An O atom (bonded to 4 Zn; 3.75 Å from the defect) at an O vacancy holding one H (charge -1; as H on metal; the missing O was bonded to 4 Zn; nearest metals Zn at 1.7 Å, Zn at 1.8 Å, Zn at 2.3 Å, Zn at 3.2 Å and Zn at 3.4 Å) in a-InZnO (In:Zn = 1:2) was studied in HSE06 on r2SCAN geometries (remark: such values missed their lab check; a learned potential made the glass; it may ionize in a larger cell; metals trap two of the electrons, and in HSE06 such forms are almost never as stable as charge +1; includes a lasting rearrangement of the glass), where its quadrupole coupling C_Q of ¹⁷O equals 2.77 MHz.
An O atom (bonded to 3 Ga at 1.82 to 2.09 Å) (the higher in coupling of 2 such) in am-Ga2O3 (sample 6, generated by quenching, no defect introduced) was studied in LAK on r2SCAN geometries (remark: such values missed their lab check; a learned potential made the glass), where its quadrupole coupling C_Q of ¹⁷O equals 5.22 MHz.